Computed values

Formula; Symmetry; Functional; Average DOS within approximately ±0.2 eV of the Fermi level [states/eV per atom]
Cu5Sn; C2/m; r2SCAN; 0.256